Relaxed structures from a DFT study of the aqueous cleavage of the Zn-O bond of Zn(OH)(H2O)2-OGa(OH)2(H2O) (a cluster model of an oxide of In, Ga, Zn or Sn, such as IGZO or ITO) by F⁻; 3 further explicit waters

They can include metastable forms and fragments. Learned potentials proposed many of the starting structures.

The reactants' complex (1 F, 1 Ga, 15 H, 10 O and 1 Zn atoms, charge -1, singlet), relaxed in B3LYP-D4 in a continuum of water:
28
pbc="F F F"
O 1.54 -4.423 0.342
Ga 1.225 -2.647 -0.047
O 2.5 -1.436 0.582
O 0.987 -2.388 -1.879
O -0.383 -1.979 0.684
Zn -0.891 0.055 0.334
O -1.258 2.198 -0.134
O -2.58 0.037 1.303
O -0.563 -0.214 -1.693
F 1.256 2.879 -0.184
O -2.758 2.472 2.213
O 1.127 1.739 -2.494
O 0.94 0.674 1.11
H 1.903 -4.529 1.234
H 3.275 -1.371 0.005
H 0.602 -3.163 -2.313
H 0.011 0.523 -2.041
H -1.734 2.546 0.652
H -0.358 2.621 -0.14
H -2.651 -0.74 1.874
H -0.51 -2.212 1.615
H -0.04 -1.048 -1.867
H -2.781 1.492 1.962
H -3.664 2.792 2.09
H 0.753 2.372 -3.125
H 1.221 2.244 -1.634
H 1.629 -0.017 0.904
H 1.202 1.521 0.647
